Simulation summary

According to PBEsol, a neutral O vacancy (site 1 of 2) in Ag3O4 in P21/c (28-atom cell) has a mean outward shift of the defect site's first shell of neighbours of -0.188 Å and a largest shift of a host atom of 0.308 Å.